DFT results

- ErVO4 (I41/amd), (100) surface, ending in O over ErVO2, from the bulk band edges: HSE06 (remark: 4f levels left out) E_vac − E_CBM 4.3 eV